Rb₂In₂PbSn in P4mm, No. 99 was studied in LDA (remark: without LO-TO splitting), where its highest optical phonon frequency at Γ equals 141 1/cm. Within HISS+SOC, Cd₄SSe₃ in P3m1, No. 156 is found to have a theoretical smallest direct gap of 1.857 eV. C₃Si₅ in I4̄2m, No. 121 was studied in SevenNet-0 (machine-learned potential), where its frequency of the highest optical mode at Γ in the computed cell equals 650.2 1/cm. Within PBEsol, Cu₃AsTe₂Se₂ in C2, No. 5 (+2% uniaxial strain along [001]) is found to have a cell volume per atom of 23.4 Å³/atom.